| compound | symmetry | case | functional | distance from chlorine to the furthest atom in its first coordination sphere [Å] | volumetric strain [%] |
|---|---|---|---|---|---|
| C6Al2Cl10N2S4 | P-1 | at 1 GPa | HSE06+D3 | 2.167 | -8.325 |
| C14H8ClNO2 | P2_12_12_1, No. 19 | at 3 gigapascals | r2SCAN+D3(BJ) | 1.724 | -13.86 |